crystal & symmetry & case & theory & remark & result \\
\hline
In$_2$LuAlS$_6$ & R3, #146 & - & optB88-vdW & - & formation energy per atom -1.3 eV atom⁻¹ \\
Pd$_3$Zn$_2$Al & Cmmm, #65 & on the lattice of Cu3Zn2Al & HSE06 & - & computed band-gap energy 0.0 eV \\
ordered MnGe$_{0.5}$Si$_{0.5}$As$_2$ & I$\bar{4}$, #82 & - & BEEF-vdW & not the ground state & mean atomic volume 24 Å³/atom \\
TiTaW$_2$Mo$_4$ & R$\bar{3}$m, #166 & - & PET-MAD-S 1.6 (machine-learned potential) & - & G$_H$ 87.80 GPa; Young's modulus (Voigt–Reuss–Hill average) 228.5 GPa; C11 306.3 GPa; C12 131.6 GPa; C13 138.2 GPa; C33 295.7 GPa \\
ZnP2 & P63/mmc & - & HSE06 & without LO-TO splitting & ω$_{max}$(Γ) 413 cm-1 \\
ordered RhZn$_{0.5}$Mg$_{0.5}$ & P4/mmm, #123 & - & HSE06 & - & formation energy per atom -0.6 eV atom⁻¹ \\
Cu$_3$Sn & I4/mmm, #139 & - & PBEsol & doubtful & average electron speed at the Fermi level 9.821 10⁵ m/s \\
CdIn2S2Se2 & C2 & - & mTASK & - & hole effective mass m$_h$* harmonically averaged over directions 0.531 m₀ \\